Simulation summary

crystal, functional, remark, harmonic Gibbs free energy of adsorption at 10 Pa and 200 °C [eV], harmonic Gibbs free energy of adsorption at 10 Pa and 300 °C [eV], harmonic Gibbs free energy of adsorption at 10 Pa and 400 °C [eV]
I atom adsorbed on the Ru(0001) surface, optB88-vdW//rev-vdW-DF2, the same calculation in rev-vdW-DF2 missed its lab check on binding energies, -2.59, -2.38, -2.18